| crystal | space group | case | method | remark | result | experiment |
|---|---|---|---|---|---|---|
| Mg-Ir-In compound MgIr2In | Fm-3m, No. 225 | (1 1 0) surface plane, slab thickness = 11.1 Å | r2SCAN | doubtful | electronic DOS in a window of about ±0.2 eV centered on the Fermi energy 0.415 states/eV per atom | - |
| Sc2PAs | R-3m, No. 166 | P-site Se (Se(P)), 1 of 13 replaced | r2SCAN | - | electronic DOS in a window of about ±0.4 eV centered on the Fermi energy 0.124 states/eV per atom | - |
| Pb5SSe3Te | Cm, No. 8 | neutral Se vacancy defect (Vac(Se)) (site 2 of 3), 30-atom simulation cell | PBE0 | - | computed widest band gap in the vicinity of the Fermi level 1.402 eV; computed highest occupied to lowest unoccupied eigenvalue gap 1.402 eV | - |
| titanium sulfide TiS3 | Cmcm, No. 63 | nanosheet, number of layers: 2 | HLE17 | - | electron affinity (EA) 6.29 eV | - |
| Mn-Ni-Zn compound MnNi5Zn6 | Immm, No. 71 | - | r2SCAN | - | lowest q = 0 optical phonon frequency ν_opt (minus sign if imaginary) 103.6 cm⁻¹ | - |
| paratellurite (TeO2) | - | - | HSE06 | - | computed widest band gap in the vicinity of the Fermi level 4.143 eV; computed highest occupied to lowest unoccupied eigenvalue gap 4.143 eV | optical gap 3.75 eV (α) |
| GdPdTl | P-62m | (10-10) surface, 13.3 Å film | HSE06 | doubtful: it includes the strain energy of another functional's geometry | surface energy per unit area 1.18 J m⁻² | - |
| lithium iron titanium oxide LiFeTi2O6 | R3, No. 146 | - | r2SCAN | not the ground state | Debye temperature from elastic constants 669.7 K | - |